First-principles data

We ran ωB97M-V//r2SCAN+rVV10 on tricarbonyl(trimethylenemethane)ruthenium adsorbed on a full inhibitor layer of HCOOH (bound by HCOOH + NH2* → CHO2* + NH3; 4.3 per nm²) on amorphous Si₃N₄ film surface with NH₂ and NH site densities of 4.3 and 4.3 nm⁻², respectively (1.16 nm² supercell) (remark: not checked against measurements; one patch of a glass that a learned potential made; the slab has a lower form) and found that its E_ads of the molecule (negative = bound) is -0.67 eV.
When a Zn atom (bonded to 4 O; 3.64 Å from the defect) at interstitial H (charge -1; as H on metal; nearest metals Zn at 1.6 Å, Zn at 1.7 Å, Zn at 3.2 Å, Zn at 3.2 Å and Zn at 3.2 Å) in a-GaZnO (Ga:Zn = 1:5) is calculated with r²SCAN (remark: such values missed their lab check; a learned potential made the glass; usually not the lowest form at this charge), the ⁶⁷Zn quadrupolar coupling constant C_Q is -20.1 MHz and the η (EFG) is 0.61.
When Ta in Im3̄m is calculated with r²SCAN (remark: not checked against measurements), the resistivity–mean free path product, constant-λ approximation is 4.33 ×10⁻¹⁶ Ω m².
We ran transition-state theory on HSE06-D3(BJ)//r2SCAN+rVV10 on the ligand transfer F* + AlCl(CH3)2 → CH3* + AlFCl(CH3), which hands CH3 to a top Si atom (originally bonded to 3 O and 1 F) on amorphous SiO₂ surface with an F coverage of 4.1 nm⁻² (1.45 nm² surface cell) (remark: r2SCAN+rVV10 missed its lab check on barriers; a higher saddle may lie on the way; one patch of a glass that a learned potential made) and found that its log10 of the gas-surface reaction rate per open site in s⁻¹ at 1 Torr and 150 °C, gas phase as the initial state is -7.4, its log10 of the gas-surface reaction rate per open site in s⁻¹ at 1 Torr and 250 °C, gas phase as the initial state is -6.1, its log10 of the gas-surface reaction rate per open site in s⁻¹ at 1 Torr and 350 °C, gas phase as the initial state is -5.2, its log10 of the surface reaction rate constant in s⁻¹ at 150 °C, from the adsorbed state is -4.4, its log10 of the surface reaction rate constant in s⁻¹ at 250 °C, from the adsorbed state is -1.5 and its log10 of the surface reaction rate constant in s⁻¹ at 350 °C, from the adsorbed state is 0.5.
We ran r²SCAN on S replacing O (S_O) in baddeleyite-type HfO₂ (3-fold Hf-coordinated O site, mean distance 2.08 Å, total magnetic moment 1 μB for q = +3 and 0 μB for q = +2) (remark: it has rearranged away from the named sites; one charge is never the lowest (negative U); the host also self-traps holes; such barriers missed their lab check, and real ones can be far lower) and found that its hole capture barrier Eb (classical, CCD, initial charge state q = +2) is 0.24 eV.
When MoSn₂ in P6₂22 (r2SCAN-relaxed structure) is calculated with r2SCAN + Boltzmann transport with a constant mean free path (remark: this method missed its lab check; so anisotropic that a polycrystal's value can lie far from the mean), the low-field ordinary Hall constant at 295 K for a field applied along the a direction (positive if hole-like) is 12.7 ×10⁻¹⁰ m³/C, the initial slope dρ_H/dB of the ordinary Hall resistivity at 295 K for B ∥ c (negative if electron-like) is -9.96 ×10⁻¹⁰ m³/C and the direction-averaged ordinary low-field Hall coefficient RH at 295 K (negative for electrons) is 5.12 ×10⁻¹⁰ m³/C.
We ran rev-vdW-DF2 on an ordered monolayer of the phosphonic acid C11H25O3P (R-PO(OH)2 → RPO3H* + H*, R = undecyl, H* on a surface anion) on bare anatase TiO₂(101) slab (surface density 2.58 molecules per nm², 1 in each cell) (remark: not checked against measurements) and found that its monolayer formation energy per molecule from the uncoated substrate and the vapor (negative values favorable) is -3.03 eV and its ΔE_rxn per unit area (vs uncoated surface + gas, negative if exothermic) is -7.8 eV/nm².
We ran r2SCAN+rVV10 on polar orthorhombic (Pca21) HfO2 with Gd on 6.25% of the cation sites and compensating vacancies on 1.56% of the O sites (stress-free, one quasi-random Hf30Gd2O63 cell, uniform polarization reversal through the tetragonal structure) (remark: the tetragonal structure is distorted) and found that its mean displacement of the anion sublattice relative to the cation sublattice is 0.537 Å and its effective anion charge averaged over the switching path is -1.94 e.
When the gas-phase dissociation TiCl3(NHMe) → TiCl3 + NHMe is calculated with PBE0-D3(BJ)//ωB97X-D3(BJ) (remark: not checked against measurements), the ΔE_diss(0 K) is 3.14 eV.
When the reaction N-H* + PCl3 → N-PCl2* + HCl on amorphous Si2N2O with 1.7 NH2, 3.4 OH and 3.4 NH per nm² (1.18 nm² cell, gas at 10 Pa) is calculated with transition-state theory on r2SCAN+rVV10 (remark: not checked against measurements; its edge-sharing tetrahedra may be unusually reactive; one patch of a glass that a learned potential made; the adsorbed by-product has given its proton to another atom; the slab has a lower form), the Ea,des of the gaseous product at 250 °C (Arrhenius) is 0.61 eV, the log10 of the product desorption prefactor in s⁻¹ (250 °C) is 16.5 and the common logarithm of k_des in s⁻¹ for the volatile product at 250 °C is 10.6.
When polar orthorhombic Hf₀.₅Zr₀.₅O₂ with Te substituting for 6.25% of the cations (zero stress, single Hf₁₅Zr₁₅Te₂O₆₄ SQS, lowest-energy unconstrained switching path found, 32 f.u. reversed) is calculated with GGA-PBEsol (remark: not checked against measurements), the energy barrier for polarization reversal is 50.8 meV per formula unit.
We ran ωB97M-V//ωB97X-D3(BJ) on the gas-phase dissociation Ni(allyl)⁺ → Ni + allyl⁺ (remark: not checked against measurements; unsure, as CCSD(T) disagrees) and found that its dissociation energy at 0 K is 3.29 eV.